Calculated properties

At the DFT-HSE06 level, a (100)-oriented surface of LaMnFeSi2 (#119) (d_slab = 5.9 Å) shows a net magnetization of 1.30 Bohr magnetons per atom. According to r2SCAN+SOC, Ti-site vanadium in B11 TiAg (1 out of 16) (remark: doubtful: it includes the strain energy of another functional's geometry) has an energy of substitution of 0.73 eV. According to GFN1-xTB (tight binding), In6P4SbAs (#21) has a polycrystalline transverse sound velocity of 1.746 km s⁻¹ and a Debye temperature from elastic constants of 193.6 K. At the DFT-r2SCAN level, a (110)-oriented surface of orthorhombic platinum silicide (#62) (d_slab = 4.5 Å) shows a work function φ of 5.06 eV. When PtSi (Pnma) is measured, the work function is 5.4 eV (300 K). According to DFT-PBEsol, Ag-site Li (Li_Ag) (next to 2 Ag and 10 Pt) in Pt5Ag3 (#65) (16.7% Li-doped) has a density of states N(E) averaged over approximately EF ± 0.4 eV of 0.828 states/eV per atom. According to r2SCAN+D4, a neutral vacancy on the N sublattice (V_N) (site 3 of 8) in In4GaAl3N8 (#8) (32-atom simulation cell) has a calculated maximum bandgap in the neighbourhood of the Fermi energy of 1.710 eV and a calculated E_LUMO − E_HOMO of 0.000 eV. At the DFT-HSE06 level, a (10-10) surface slab of La6In2Sb (about 8 Å thick, orientation given in the ordered crystal's axes, with zinc in place of the outermost indium) shows a work function φ of 2.84 eV. At the DFT-HSE06 level, BaMnIn3 (#221) (remark: doubtful) shows a Hill shear modulus of 16.68 GPa, a VRH Young's modulus of 30.56 GPa, an elastic stiffness constant C11 of 50.42 GPa, an elastic stiffness constant C12 of -12.12 GPa, an elastic stiffness constant C44 of 10.65 GPa and a Poisson's ratio (Voigt–Reuss–Hill average) of -0.084. According to DFT-r2SCAN, Pb4ZnSnHg2Te8 (#12) has a cell volume per atom of 31.4 Å³/atom. At the DFT-HSE06 level, Ba substituting for Sr in SrMgH4 (Cmc21) (1 in 8) shows a calculated maximum bandgap in the neighbourhood of the Fermi energy of 3.675 eV and a calculated E_LUMO − E_HOMO of 3.675 eV. According to AM05, a (10-10) surface slab of Ni6Zn2Ge (about 12 Å thick, orientation given in the ordered crystal's axes, with palladium in place of the outermost nickel) has a density of states N(E) averaged over approximately EF ± 0.2 eV of 0.722 states/eV per atom. According to DFT-r2SCAN, Zn-site Ga (Ga_Zn) in ZnInPS (#160) (1 out of 7) has a cell parameter a of 4.064 Å, a unit-cell edge length c of 19.44 Å, an average distance from the dopant site to its 4 nearest neighbors of 2.553 Å and an atomic volume change ΔΩ/Ω0 of 1.021 %. At the DFT-PBEsol level, N-site F (F_N) (next to 6 Nb) in ZrNb3N4 (#187) (1 out of 16) shows an energy of substitution of 1.84 eV. At the DFT-HSE06 level, a (110)-oriented surface of Sb2OS2 (antimony oxysulfide) (#36) (d_slab = 14.8 Å) shows a calculated minimum direct band gap of 2.291 eV. At the DFT-HSE06 level, the (100) surface of Y2ZrP3 (I4/mmm) (9.7 Å film) (remark: doubtful: it includes the strain energy of another functional's geometry) shows a γ_surf of 1.52 J/m^2. At the SOGGA level, a (110)-oriented surface of Co2Pt2Cu (#44) (d_slab = 4.3 Å) shows a work function φ of 5.27 eV. At the PET-OMat-S (machine-learned potential) level, a (110)-oriented surface of Mg5Rh4In (#123) (d_slab = 4.4 Å) shows a γ_surf of 1.23 J/m^2. At the DFT-HSE06 level, a (110)-oriented surface of Rb2NaRuF6 (#225) (d_slab = 12.0 Å) shows a net magnetization of 0.10 Bohr magnetons per atom. According to PET-OMAD-S (machine-learned potential), neutral H in an interstitial position (H_i) in Hf4ZrC5 (#139) (supercell size: 50 atoms, reference: pure elements) has a ΔEf of 0.40 eV. At the DFT-HSE06 level, Pd-site Zn (Zn_Pd) (15-fold site) in V3Pd4 (#65) (1 out of 16) (remark: doubtful: it includes the strain energy of another functional's geometry) shows an energy of substitution of -0.53 eV. According to LDA+U+SOC, a (11-20)-oriented surface of GdTlSe2 (#166) (d_slab = 4.1 Å) has an E_vac − E_VBM of 5.41 eV. At the DFT (LDA) level, a neutral vacancy on the As sublattice (V_As) in Ga2NAs (#160) (28-atom simulation cell) (remark: doubtful) shows a density of states N(E) averaged over approximately EF ± 0.4 eV of 0.106 states/eV per atom. According to DFT-HSE06, Al-site Mn (Mn_Al) in 2H-copper aluminum oxide (#194) (1 out of 8) has a calculated maximum bandgap in the neighbourhood of the Fermi energy of 1.976 eV, a net spin magnetic moment per cell of 4 μB and a highest spin moment of any atom of 3.930 μB. According to BLYP, the (100) surface of WNiAl (Cmmm) (8.1 Å film) has a work function φ of 4.12 eV.